KSr2Cr2F11 (I4/mmm) | r2SCAN+U | electron effective mass: 4.70 m_e